Computed values

harmonic transition-state theory on RPBE//rev-vdW-DF2 predicts that the reaction MoH2Cp2* → MoH2(cyclo[CCHCHCHCH])(Cp)* + H* on Mo(321) (remark: it probably has a faster way to split) has a log10 kf(200 °C) in s⁻¹ of 5.0, a log10 kf(300 °C) in s⁻¹ of 6.2, a log10 kf(400 °C) in s⁻¹ of 7.0, a log10 of the backward rate constant in site⁻¹ s⁻¹ at 300 °C and unit coverages of -2.3 and a log₁₀ of the surface reaction probability per collision from the gas phase at 300 °C of 0.0.
PBE0-D3(BJ)//ωB97X-D3(BJ) predicts that the gas-phase ligand exchange MoO2F2 + Al(CH3)3 → MoO2(CH3)F + Al(CH3)2F (remark: not checked against measurements) has a heat of reaction ΔH at 298 K of -76.0 kJ mol⁻¹.